Simulation summary

| Crystal | Space group | System | Theory | Remark | Result |
|---|---|---|---|---|---|
| precursor complex in the gas-phase ligand metathesis of WOCl<sub>4</sub> with SiH(CH<sub>3</sub>)<sub>3</sub> giving WH(O)Cl<sub>3</sub> and SiCl(CH<sub>3</sub>)<sub>3</sub> | - | 2S+1 = 1 | ωB97X-D3(BJ) | - | entropy with respect to the infinitely separated reactants (298 K, 1 bar) -154.1 J/(mol K); total Hirshfeld charge of the reactant 1 fragment -0.08 e |
| amorphous In-Ga-O with In:Ga = 1:1 | - | In atom (neighbours O at 2.14, 2.15, 2.16, 2.18, 2.18 and 2.24 Å; nearest metal Ga at 3.04 Å; 4.72 Å from the defect) at an O vacancy (charge +1; the missing O was bonded to 2 In and 1 Ga; nearest metals Ga at 1.7 Å, In at 1.9 Å, In at 2.7 Å, Ga at 3.1 Å and Ga at 3.2 Å) | HSE06 on r²SCAN geometries | not checked against measurements; a learned potential made the glass; this method's Ga and In couplings were 30 to 70% too small in two measured radicals; the isotropic part lacks core polarization; this form is never the stable one in HSE06 | A<sub>iso</sub>(¹¹⁵In) 61.2 MHz; smallest-magnitude principal value of the ¹¹⁵In hyperfine tensor 58.2 MHz; intermediate-magnitude principal value of the ¹¹⁵In hyperfine tensor 58.3 MHz; largest-magnitude principal value of the ¹¹⁵In hyperfine tensor 67.1 MHz |
| oxygen vacancy in low-density amorphous InGaZnO<sub>4</sub> (5.24 g/cm³) | - | N = 168 atoms, sample 4, E<sub>F</sub> − E<sub>CBM</sub> = 0, with respect to ½O<sub>2</sub> | HSE06 (relaxed in HSE06) | a learned potential made the glass; not checked against measurements | lowest defect formation energy over all sites, charge state +2 2.35 eV; lowest defect formation energy over all sites, charge state 0 2.58 eV |
| a single Ir adatom at a B step (with a triangular microfacet) of Ru(0001) | - | - | DFT (PBEsol) | the same calculation in r2SCAN+rVV10 missed its lab check on barriers | activation energy for adatom hopping on the upper terrace 0.622 eV; activation energy for adatom hopping along the foot of the step 0.838 eV; step-edge crossing barrier for a downward hop, referenced to the adatom at the upper edge 0.475 eV; Ehrlich–Schwöbel barrier via hopping (saddle-point energy at the step minus that on the terrace) 0.068 eV; downhill exchange barrier at the step, from the upper edge 0.586 eV; ΔE<sub>ES</sub> for the exchange mechanism, E<sub>TS</sub>(descent) − E<sub>TS</sub>(terrace) 0.179 eV |
| Au | Fm-3m, No. 225 | freestanding (110) thin film (t = 1.17 nm), thickness 8 ML, temperature 300 K, current direction [1-10] | RPBE on rescaled r²SCAN geometries | not checked against measurements | ballistic conductance per unit width G/W 13.7 G₀/nm; ballistic conductance per unit area 0.894 ×10¹⁵ S/m²; per-area ballistic conductance ratio (G/A)/(G/A)_bulk 1.02; σ/σ<sub>bulk</sub> in the constant relaxation time approximation with τ = τ<sub>bulk</sub> 0.955 |
| the gas-phase dissociative electron attachment e⁻ + NbO(OMe) → NbO + OCH3⁻ | - | - | PBE0-D3(BJ)//ωB97X-D3(BJ) | not checked against measurements | minimum energy thermochemically required for the reaction at 0 K 2.59 eV |
| CH<sub>3</sub>CH<sub>2</sub>C adsorbate on Ru/Si-terminated RuSi(110) in the CsCl structure | - | - | optB88-vdW//rev-vdW-DF2 | the same calculation in rev-vdW-DF2 missed its lab check | formation energy with CH<sub>4</sub>(g) and H<sub>2</sub>(g) as reference states 2.44 eV |
| individual copper atom adsorbed on the (111) surface of rhodium under an equibiaxial compressive strain of 1.5% | - | - | r²SCAN+rVV10 | not checked against measurements; the slab's magnetism may be an artefact | lowest hopping diffusion barrier 0.116 eV |
| La/Al co-doped SrTiO<sub>3</sub> perovskite (1 La replacing Sr and 1 Al replacing Ti per 4 f.u.) | - | lowest arrangement found, (110) film at -2% biaxial strain, space group Pm, pseudocubic axes a ≤ b | PBEsol on r²SCAN+rVV10 geometries | not checked against measurements; for one orientation of the dopants; its symmetry isn't settled | mean Born dynamical charge of titanium in the a direction 6.47 e; mean Born charge of titanium in the b direction 6.47 e; mean Ti Born charge Z* parallel to the c axis 6.52 e; mean Born dynamical charge of aluminum in the a direction 3.87 e; mean Born charge of aluminum in the b direction 3.87 e; mean Al Born charge Z* parallel to the c axis 3.92 e |
| CsCl-type RhAl(110) under a thin melt-quenched SiC layer | - | layer of 44 atoms per nm², mean of 2 samples, 100 Å² surface cell | DFT (r2SCAN) | a learned potential made the layer | mean Al-C bond length between added atoms and substrate 2.12 Å; mean Al-Si bond length between added atoms and substrate 2.65 Å; mean Rh-C bond length between added atoms and substrate 2.33 Å; mean Rh-Si bond length between added atoms and substrate 2.46 Å |
| gaseous Pt(CO)3(PH3) | - | name: tricarbonyl(phosphine)platinum | ωB97M-V//ωB97X-D3(BJ) | not checked against measurements | IP_vert 8.42 eV; adiabatic ionization energy (AIE) 7.68 eV; adiabatic electron affinity (AEA) with the anion as a loose complex of fragments 0.65 eV; VDE of the anionic complex of weakly interacting fragments 1.33 eV |
| the reaction Si(CH3)2* → SiCH3* + CH3* on Co(0001) | - | - | rev-vdW-DF2 | this method missed its lab check | reaction barrier measured from the adsorbed reactant 0.48 eV |
| initially clean monoclinic ZrO<sub>2</sub>(-111) with 3.0 O per nm² each replaced by 2 Cl | - | removal of one surface atom as ZrCl4(g), 1.33 nm² surface cell | RPBE//r²SCAN+rVV10 | not checked against measurements; an upper bound | lowest removal energy found among the sites, with any ligands supplied by the surface 2.05 eV |
| (3 NH<sub>2</sub> + 1 NH<sub>3</sub>) per 4 top Al atoms on AlN(0001) | - | (1,3-cyclohexadiene)(p-cymene)ruthenium adsorbed, 1.00 nm² supercell | optB88-vdW//r²SCAN+rVV10 | not checked against measurements; crowded by its periodic images; the polar slab has an unscreened field | adsorption energy for molecular (undissociated) adsorption, negative if favorable -1.13 eV |
| dissociation of adsorbed Al(CH<sub>3</sub>CH(CH<sub>2</sub>)CH<sub>3</sub>)2I into adsorbed Al(CH<sub>3</sub>CH(CH<sub>2</sub>)CH<sub>3</sub>)I and CH<sub>3</sub>CH(CH<sub>2</sub>)CH<sub>3</sub> on Al/Sc-terminated Al<sub>3</sub>Sc(111) | - | - | harmonic transition-state theory on rev-vdW-DF2 | this method missed its lab check on barriers; an adsorbate has partly split | decadic logarithm of the forward rate coefficient in s⁻¹ at 200 °C 5.0; decadic logarithm of the forward rate coefficient in s⁻¹ at 300 °C 6.3; decadic logarithm of the forward rate coefficient in s⁻¹ at 400 °C 7.2 |
| atomic I adsorbed on Si-terminated tetragonal MoSi2(112) precovered with 16.9 Si per nm² | - | 1.24 nm² cell | rev-vdW-DF2 | the surface itself rearranges; the layer rearranges into a lower form than its reference; the layer has a lower arrangement that the search missed | q<sub>Bader</sub>(ads) -0.45 e; work function change upon adsorption, ΔΦ -0.05 eV; highest harmonic wavenumber of the adsorbate 129 cm⁻¹ |
| clean tungsten (110) surface | - | reaction Mo(NtBu)2(NMe2)2 → C12H29MoN4* + H* (by C-H scission; Mo(NtBu)2(NMe2)2 = bis(tert-butylimido)bis(dimethylamido)molybdenum), 1.48 nm² supercell | r²SCAN+rVV10 | this method missed its lab check on barriers | transition-state energy relative to the adsorbed state 0.40 eV; apparent barrier (transition state vs. separated reactants) -5.17 eV |
| H-terminated Si(110) (apart from the reaction site) | - | band of the Si-H stretch of SiH bonded to Si (one mode per cell) at the reacting site after the step SiH2Cl* → SiH* + HCl(g) (at two bonded surface atoms (Si-SiH2Cl and Si-H)), cell area 1.3 nm² | DFT (PBEsol) | not checked against measurements; the product may have lower forms | I<sub>IR</sub> per cell (E ⊥ surface) 6.1 km/mol |
| amorphous In-Ga-O with In:Ga = 2:1 | - | O atom (bonded to 2 In and 1 Ga; to 3 In and 1 Ga without the defect; 3.06 Å from the defect) at an O vacancy holding one H (charge -1; as H on metal; the missing O was bonded to 2 In and 1 Ga; nearest metals In at 1.4 Å, In at 1.9 Å, Ga at 2.2 Å, In at 3.4 Å and In at 3.4 Å) | HSE06 on r²SCAN geometries | such values missed their lab check; a learned potential made the glass; metals trap two of the electrons, and in HSE06 such forms are almost never as stable as charge +1; the sign means little, as η is near 1 | ¹⁷O quadrupole coupling C_Q (eQV_zz/h) 4.97 MHz |
| substitutional Cl on one Si site 0.4 Å below the Si-terminated NbSi<sub>2</sub>(10-12) surface | - | relaxed Cl position: off-site | rev-vdW-DF2 | - | signed vertical distance of Cl above the clean slab's top atoms 0.45 Å; off-site relaxation distance of chlorine 1.58 Å; closest chlorine–niobium contact distance 2.48 Å; partial charge on Cl from Bader analysis -0.63 e; maximum displacement of the host atoms 0.11 Å |
| Ca-Zr co-doped wurtzite GaN with 25% Ca and 25% Zr on the cation sites | - | 0 GPa, Ga<sub>24</sub>Ca<sub>12</sub>Zr<sub>12</sub>N<sub>48</sub> quasirandom supercell, single configuration | r²SCAN+rVV10 | - | mean Born effective charge of N, ⊥ c -2.88 e; mean Z*<sub>zz</sub> of N (z ∥ c) -3.01 e |
| a-SiO<sub>2</sub> (4.1 OH/nm²) | - | reaction O-H* + HfCpCl3 → O-HfCl3* + CpH (HfCpCl3 = trichloro(cyclopentadienyl)hafnium) at a full inhibitor layer of acetic acid (bound by AcOH + OH* → C2H3O2* + H2O; 3.4 per nm²), 1.45 nm² slab cell, gas phase at 10 Pa | transition-state theory on optB88-vdW//r²SCAN+rVV10 | not checked against measurements; one patch of a glass that a learned potential made; the slab has a lower form; with estimated vibrations | log k (base 10, k in s⁻¹) for the surface reaction from the adsorbed state at 250 °C -9.3 |
| YAl<sub>3</sub>N<sub>4</sub> | Cm, No. 8 | substitutional Zr on the Y site, alloy with ordered site occupancies | DD-RSH-CAM | - | minimum Zr–N interatomic distance in charge state +1 1.99 Å; displacement of Zr from the lattice site in charge state +1 0.01 Å |
| an O vacancy with added H near the interface of amorphous HfO2 on amorphous In2O3 | - | 2.4 Å into the amorphous In2O3 from interface 1 | DFT (r2SCAN) | one site in one model; shallow levels aren't counted; the passivant doesn't stay bonded at the defect; includes a wider rearrangement of the stack | charge state stable throughout the band gap of amorphous In<sub>2</sub>O<sub>3</sub> 3 e |